Calculated properties

At the r2SCAN+rVV10 level, the etch step (*O)2Si(CH3)2 + HF(g) + HF(g) → (*O)2SiF(CH3) + CH4(g) + HF(g) (HF replacing CH3, with a second HF as the proton's relay) on amorphous SiO2 with 4.1 Si-CH3 per nm² (at the Si that starts bonded to O at 1.64, O at 1.65, C at 1.84 and C at 1.85 Å, whose 1.85 Å bond breaks, 1.45 nm² cell) (remark: one patch of a glass that a learned potential made; one site of one small amorphous model) shows a position of the slab's highest filled level prior to reaction, with the vacuum level set to zero of -7.25 eV, an E_LUMO (slab, before reaction, vs. vacuum) of -1.11 eV and a dipole change Δμ per cell along the outward surface normal (TS minus starting surface) of -0.47 e Å.
At the r2SCAN+rVV10 level, the etch step (*Si)2(*SiH)Si(NH2) + HCl(g) → (*Si)2SiCl(NH2) + *SiH2 (HCl breaking the Si-Si dimer bond) on (100)-oriented silicon (2×1 surface, 1 NH₂ + 1 H on each dimer, all NH₂ on one side of the dimer row) (1.18 nm² supercell) (remark: its k-points omit Γ, so the gap may be too wide) shows a position of the slab's highest filled level prior to reaction, with the vacuum level set to zero of -4.53 eV and an E_LUMO (slab, before reaction, vs. vacuum) of -3.02 eV.
At the r2SCAN+rVV10 level, an inhibitor layer of (dimethylamino)trimethylsilane (bound by SiMe3(NMe2) + H* → SiC3H9* + C2H7N) on β-Si₃N₄(0001) slab carrying 6.0 OH and 6.0 NH surface groups per nm² (1.50 nm² supercell, coverage of 0.7 molecules/nm²) (remark: one edge is a state of the slab's back; the slab has a lower form) shows a slab highest occupied molecular orbital (HOMO) energy, E − E_vac of -6.17 eV and a conduction band minimum of the slab relative to vacuum of -1.48 eV.